Calculated properties

With harmonic transition-state theory on RPBE//rev-vdW-DF2, we obtain for the reaction MoF5* → MoF4* + F* on Mo(110) precovered with 14.3 Al per nm² (1.12 nm² cell) (remark: may be too fast, as any rise to the separated fragments isn't counted) a log10 of the reaction probability per collision from the gas (300 °C) of 0.0. With harmonic transition-state theory on r2SCAN+rVV10//rev-vdW-DF2, we obtain for dmbd release from adsorbed Ru(dmbd)(CO)₃, Ru(dmbd)(CO)₃* → Ru(CO)₃* + dmbd*, on Ru(101̄5) at a NH precoverage of 5.9 nm⁻² (1.69 nm² cell, dmbd: 2,3-dimethylbutadiene) (remark: the same calculation in rev-vdW-DF2 missed its lab check on clean surfaces' barriers; the layer rearranges into a higher form than its reference, and a lower one may exist; the search may have missed a lower arrangement of the layer; may be too fast, as any rise to the separated fragments isn't counted) a log10 of the reaction probability per collision from the gas (300 °C, if the layer doesn't block it) of 0.0. With harmonic transition-state theory on r2SCAN+rVV10//rev-vdW-DF2, we obtain for *RhH(CO)₄ → *Rh(CO)₄ + *H over Rh(111) (remark: the same calculation in rev-vdW-DF2 missed its lab check on barriers; it probably has a faster way to split; the slab's lower magnetic state isn't used) a log10 of the reaction probability per collision from the gas (300 °C) of 0.0. Calculations on SiCl₄(ads) → SiCl₃(ads) + Cl(ads) on Me-amd-precovered (1.9 nm⁻²) Ni/Si-terminated NiSi(111) (1.54 nm² cell, Me-amd: N,N'-dimethylacetamidinate) with harmonic transition-state theory on RPBE//rev-vdW-DF2 (remark: the search may have missed a lower arrangement of the layer; the saddle is mainly another motion than the bond's breaking; may be too fast, as any rise to the separated fragments isn't counted) yield a log10 of the reaction probability per collision from the gas (300 °C, if the layer doesn't block it) of -14.1.